Simulation summary

Rh2Zn3Sn2 in P63/mmc by DFT-r2SCAN → permittivity at 633 nm (ε1) 0.28, permittivity at 633 nm (ε2) 11
RuIr3Si2 in Pmc21 by DFT-r2SCAN → permittivity at 633 nm (ε1) 5.0, permittivity at 633 nm (ε2) 26